Calculated properties

Sn3Cu2(0001) surface (P63/mmc), 18.8 Å thick layer; r2SCAN+rVV10; work function 4.4 eV
Mo3CrC4 (Imm2), (100) surface, 4.3 Å film; HLE17; work function 4.7 eV
Nb3N2(10-11) surface (R-3c), 6.5 Å thick layer; DFT-r2SCAN; work function 3.3 eV
Zn4YCa(100) surface (Immm), 6.6 Å thick layer; DFT (LDA); work function 3.5 eV
Pt2YMg(110) surface (Fm-3m), 9.4 Å thick layer; DFT-r2SCAN; work function 3.4 eV
Zr2O, (010)-oriented film, thickness ≈ 8 Å; DFT-PBEsol; work function 3.8 eV
Ti3Mo2Al (P4/mmm), (101) surface, 12.1 Å film; SCAN+rVV10; work function 3.6 eV
SnCu8(001) surface (I4/mmm), 7.4 Å thick layer; r2SCAN+D3(BJ) (remark: doubtful: the k-mesh, or the interpolation on it, may be too coarse); work function 4.6 eV